ScMnAsO in P4/nmm, no. 129, magnetic moments in a 90° spiral / DFT (PBEsol) (remark: doubtful) / energy difference ΔE with respect to the FM-initialised solution: 58.03 meV per Mn atom
TaMnRhPt in Pmmm, no. 47, magnetic moments in a 120° spiral / DFT-LDA (remark: doubtful) / energy difference ΔE with respect to the FM-initialised solution: 55.54 meV per Mn atom
TiMn2 in Fd-3m, no. 227, uudd state / DFT-LDA (remark: doubtful: it includes the strain energy of another functional's geometry) / energy difference ΔE with respect to the FM-initialised solution: -2.680 meV per Mn atom
MnV2S2Se2 in C2/m, no. 12, ↑↑↓ spin order / DFT-LDA (remark: doubtful) / energy difference ΔE with respect to the FM-initialised solution: 56.26 meV per Mn atom
MnAl2Ga in P63/mmc, no. 194, AFM ↑↓↑↓ / r2SCAN meta-GGA (remark: doubtful: it includes the strain energy of another functional's geometry) / energy difference ΔE with respect to the FM-initialised solution: -78.25 meV per Mn atom
RbKMnF6 in F-43m, no. 216, moments at tetrahedral angles / HSE06 hybrid DFT (remark: doubtful: the k-mesh, or the interpolation on it, may be too coarse) / energy difference ΔE with respect to the FM-initialised solution: 2.604 meV per Mn atom
MnMoAs2 in Pmn21, no. 31, magnetic moments in a 90° spiral / r2SCAN meta-GGA (remark: doubtful) / energy difference ΔE with respect to the FM-initialised solution: 223.5 meV per Mn atom
MnRh3Ga2 in P-3m1, no. 164, magnetic moments in a 90° spiral / DFT (PBEsol) (remark: doubtful) / energy difference ΔE with respect to the FM-initialised solution: 29.90 meV per Mn atom
ZrMn4In in F-43m, spins tetrahedral / DFT-LDA (remark: doubtful) / energy difference ΔE with respect to the FM-initialised solution: -0.009 meV per Mn atom
MnNi3Ga2 in P-3m1, no. 164, ↑↑↓ spin order / r2SCAN meta-GGA (remark: doubtful) / energy difference ΔE with respect to the FM-initialised solution: -12.10 meV per Mn atom
Mn3Cu3Se8 in R-3m, no. 166, ↑↑↓ spin order / HSE06 hybrid DFT (remark: doubtful: the result may owe much to the strain of another method's geometry) / energy difference ΔE with respect to the FM-initialised solution: 85.70 meV per Mn atom
MnMoIr6 in P-6m2, no. 187, ↑↑↓ spin order / r2SCAN meta-GGA (remark: doubtful) / energy difference ΔE with respect to the FM-initialised solution: 46.31 meV per Mn atom
K2MnGeF6 in R-3, spins up-up-down / HSE06 hybrid DFT (remark: doubtful: the k-mesh, or the interpolation on it, may be too coarse) / energy difference ΔE with respect to the FM-initialised solution: -2.910 meV per Mn atom
MnBPb in P21/m, no. 11, AFM ↑↓↑↓ / r2SCAN meta-GGA (remark: doubtful) / energy difference ΔE with respect to the FM-initialised solution: -87.27 meV per Mn atom
MnTiVSe4 in Cm, no. 8, AFM ↑↓↑↓ / r2SCAN meta-GGA (remark: doubtful: the cells may be in different spin or electronic states, so their differences needn't come from the stated change) / energy difference ΔE with respect to the FM-initialised solution: -853.6 meV per Mn atom
FeB-type MnB in Pnma, no. 62, uudd state / DFT-LDA (remark: doubtful: it includes the strain energy of another functional's geometry) / energy difference ΔE with respect to the FM-initialised solution: 38.53 meV per Mn atom